Simulation summary

At the r2SCAN+rVV10 level, RbCuMgSe2 (space group Cmme) shows an elastic constant C11 of 41.2 GPa, an elastic constant C12 of 9.3 GPa, an elastic constant C13 of 16.6 GPa, an elastic constant C22 of 47.1 GPa, an elastic constant C23 of 23.4 GPa and an elastic constant C33 of 43.9 GPa.
At the r²SCAN level, YWB4 (space group #55) shows an average volume of yttrium atoms by Bader partitioning of 12.8 Å^3, an average volume of tungsten atoms by Bader partitioning of 13.9 Å^3 and an average volume of boron atoms by Bader partitioning of 9.2 Å^3.
At the r2SCAN+rVV10 level, C8H4Cl2S8 (space group #12) shows a wavelength at the reflectance minimum of 650 nm and a reflectance at the dip of 9 %.
At the r²SCAN level, Nb3SiC (space group #63) shows a Nb 4d PDOS at EF (states/eV/Nb atom) of 0.63, a Si 3p PDOS at EF (states/eV/Si atom) of 0.081 and a C 2p PDOS at EF (states/eV/C atom) of 0.11.
According to r2SCAN+U, CdMn2(P2O7)2 (space group #2) has an EFG tensor eigenvalue Vzz for Cd of 9.78 ×10²¹ V/m² and a Cd-site field-gradient asymmetry parameter of 0.55.
According to r2SCAN+U+rVV10, CsNaMnCl6 (space group #149) has an EFG tensor eigenvalue Vzz for Cs of -6.08 ×10²¹ V/m², a Cs-site field-gradient asymmetry parameter of 0.00, a magnitude of CQ(Cs) of 0.504 MHz, a maximum cesium nuclear quadrupole resonance (NQR) frequency of 0.108 MHz, an EFG tensor eigenvalue Vzz for Na of 0.52 ×10²¹ V/m² and a Na-site field-gradient asymmetry parameter of 0.00.
According to r2SCAN+U, Sr6FeTi3O14 (space group #99) has a Sr 4d PDOS at EF (states/eV/Sr atom) of 0.002, a Fe 3d PDOS at EF (states/eV/Fe atom) of 0.14, a Ti 3d PDOS at EF (states/eV/Ti atom) of 0.002 and an O 2p PDOS at EF (states/eV/O atom) of 0.035.
According to r²SCAN, Y6ScIn5 (space group Immm) has an electronic density of states at the Fermi level N(EF) of 0.61 per eV per atom.